DFT results

formula & symmetry & method & V/N [Å³/atom] \\
\hline
Mg3Sn5 & No. 123 & DFT-r2SCAN & 24.5 \\
KTlZnI4 & No. 11 & r2SCAN+rVV10 & 39.2 \\
PdRhIrO6 & P-31c & DFT-r2SCAN & 10.7 \\
CaTi(PO4)2 & No. 164 & DFT-r2SCAN & 12.2 \\